Within r2SCAN meta-GGA, spinel Fe2VO4 is found to have a net magnetization of 1.00 μB/atom. Measurements on it find a saturation moment per atom of 0.109 μB (spinel, 4 K). Within r2SCAN+rVV10, RbVO3 [Pbcm] is found to have a net magnetization of 0.00 μB/atom.